| Crystal | Space group | Functional | Result | measured |
|---|---|---|---|---|
| Bi2Te3-type indium sesquitelluride | R-3m | rev-vdW-DF2 | density 6.61 g/cm³; energy above competing phases 24 meV/atom; states at Fermi level 0.25 per eV per atom | In2Te3 (F-43m): density 5.75 g/cm³ |
| ZrY4N5(3 1 0) surface | I4/m | r2SCAN | surface energy 1.22 J/m2 | - |